DFT results

Crystal, Space group, Case, measured, Theory, Remark, Result
ordered Si₀.₅Ge₀.₃₇₅Sn₀.₁₂₅, P3m1, "substitutional Sb on the Si site (next to 4 Si), substituted fraction x = 1/16", -, SevenNet-l3i5 (machine-learned potential), -, substitution energy E_sub 0.4 eV
wurtzite GaP, P6₃mc, "(11-20) facet, 7.6 Å thick film", -, DFT-LDA, -, average nearest-neighbour interatomic distance 2.299 Å; film thickness (nucleus to nucleus) 6.060 Å; closest atom–atom distance 2.277 Å
tungsten molybdenum sulfide (WMo₂S₆), Cm, "freestanding sheet, thickness of 2 layers", -, optB86b-vdW, -, computed band-gap energy 1.2 eV
indium gallium aluminum nitride (InGaAl₂N₄), R3m, "substitutional Sn on the In site, substituted fraction x = 1/4", -, PET-OMAD-S (machine-learned potential), -, substitution energy E_sub 0.1 eV
strontium boride (SrB₆), Pm-3m, "substitutional Na on the Sr site, substituted fraction x = 1/8", -, r2SCAN meta-GGA, doubtful, substitution energy E_sub 2.8 eV
ordered Hf₀.₅Zr₀.₅O₂, P2₁/m, "neutral Hf-on-Zr antisite defect, 24-atom host supercell, chemical potentials taken from the elemental phases", -, r2SCAN+rVV10, doubtful: it includes the strain energy of another functional's geometry, defect formation enthalpy ΔHf -0.1 eV
sodium antimonide (NaSb₂), Fd-3m, "neutral vacancy on the Sb sublattice, Sb-rich limit, 48-atom supercell", -, r2SCAN meta-GGA, doubtful: the cell's symmetry or starting geometry may have kept it from a lower structure, defect formation enthalpy ΔHf 0.5 eV
LiMg2Sn, Cm, "(010) surface, 5.0 Å film", -, GGA-PBE, doubtful: it includes the strain energy of another functional's geometry, surface energy 0.5 J/m2
β-NaFeO2-type MgSiN₂, -, "(100) facet, 13.2 Å thick film", -, AM05, -, E_vac − E_CBM 2.2 eV
GaAlSb2, R3m, "(11-20) surface, 4.4 Å film", -, GGA-PBE, -, E_vac − E_CBM 3.8 eV
3C-SiC, -, "(110) facet, H-capped slab of thickness 15.4 Å", "bulk SiC (3C, F-43m): smallest direct gap = 6.0 eV (298 K)", HSE06@PBE, -, computed smallest direct gap 2.643 eV
rutile (TiO₂), -, "(110) facet, 9.9 Å thick film", "TiO2 (rutile, P42/mnm): mean surface energy = 2.2 J/m² (calorimetry)", GGA-PBE, -, surface energy 0.7 J/m2
gallium aluminum arsenide (GaAl₂As₃), P3m1, "(11-20) facet, 8.0 Å thick film", -, PET-OMAD-S+D3(BJ) (machine-learned potential), -, surface energy 1.0 J/m2
Nb-W-Mo compound Nb₂W₂Mo, C2/m, -, -, DFT-LDA, -, closest atom–atom distance 2.665 Å
CoPd, C2/m, "(001) surface, 17.5 Å film", -, BLYP, -, total magnetic moment per atom 1.1 μB/atom
niobium oxide (Nb₂O₅), Pmmn, "(010) facet, 19.3 Å thick film", bulk Nb2O5 (phase not stated): band gap = 3.48 eV, HSE06@PBE, -, computed band-gap energy 3.2 eV
nickel silicide (NiSi₂), P-3m1, "(0001) facet, 15.9 Å thick film", NiSi2 (Fm-3m): work function = 5.03 eV, GGA-PBE, -, work function Φ 5.5 eV
Ge₂SbAlTe₅, P3m1, -, -, rVV10, -, unit cell dimension a 4.252 Å; c 17.15 Å
ordered Zr₀.₅Hf₀.₅N, P4/mmm, "(110) facet, 6.8 Å thick film", -, DFT-LDA, doubtful: it includes the strain energy of another functional's geometry, surface energy 1.9 J/m2
Cs₂FI, P4/mbm, -, -, r2SCAN meta-GGA, -, conduction-band effective mass 0.39 m_e
tetragonal GeO₂, -, "substitutional P on the O site, substituted fraction x = 1/16", -, HSEsol, -, total spin magnetic moment of the cell 0.993 μ_B; maximum local spin moment 0.429 μ_B
ordered MoS₁.₅Se₀.₅, P2₁/m, "freestanding sheet, thickness of 2 layers", -, r2SCAN+D3(BJ), -, average nearest-neighbour interatomic distance 2.419 Å; thickness d from the bottommost to the topmost atom 9.568 Å; average spacing between adjacent layers 6.208 Å
Nb4CN2, I-4m2, "(100) surface, 8.8 Å film", -, PET-OMat-S (machine-learned potential), -, surface energy 1.5 J/m2
Ru-Cu compound RuCu₂, I4/mmm, "(001) facet, 17.5 Å thick film", -, GGA-PBE, -, work function Φ 4.7 eV